Simulation summary

CoCrS₂Br₂, two-dimensional structure, uniaxially strained by +2% along a shortest lattice vector by r²SCAN => IP 6.21 eV
B2NP, sheet, on the lattice of B2NAs by HSE => IP 6.13 eV
GeBiSbS₄, two-dimensional structure by optB88-vdW => IP 5.72 eV
hafnium oxide, two-dimensional structure by optB88-vdW => IP 8.29 eV
Sb₄S₃Se₃, two-dimensional structure by HSE06@PBE (remark: doubtful) => IP 5.85 eV
AsTeCl, sheet by r²SCAN (remark: doubtful) => IP 5.55 eV
CdPb₅O₆, two-dimensional structure, at the lattice parameters of CdSn₅O₆ by GGA-PBEsol (remark: doubtful) => IP 4.70 eV
ScTeCl, two-dimensional structure by HSE (remark: doubtful) => IP 5.99 eV
GeBiSbSe4, sheet by SCAN+rVV10 (remark: doubtful) => IP 5.85 eV
thallium fluoride, two-dimensional structure by rVV10 => IP 5.91 eV
GST124, two-dimensional structure by DFT-LDA (remark: doubtful) => IP 5.23 eV
Hf₄Se₃Te₅, two-dimensional structure, in-plane ε_xx = ε_yy = +0.75% by r²SCAN => IP 5.00 eV